YGa2 [P6/mmm], r2SCAN structure
functional: r²SCAN
remark: the lattice has imaginary phonons at 295 K in one or more functionals
Sharvin conductance per unit area through the (0001) plane: 0.402 ×10¹⁵ S/m²
Sharvin conductance per unit area through the (10-10) plane: 0.496 ×10¹⁵ S/m²
Sharvin conductance per unit area through the (11-20) plane: 0.495 ×10¹⁵ S/m²
Sharvin conductance per unit area through the (10-11) plane: 0.478 ×10¹⁵ S/m²